Calculated properties

compound; functional; remark; nearest-neighbour distance to Cl at the preferred adsorption site [Å]; height above the topmost atom of the clean surface at the most stable adsorption site [Å]; absolute Hirshfeld spin moment of the adatom at its most stable site [Bohr magnetons]
one Na adatom on Si(111):Cl (one Cl on each surface Si); r2SCAN+rVV10; may depend on the cell and k-mesh; 2.61; 0.99; 0.00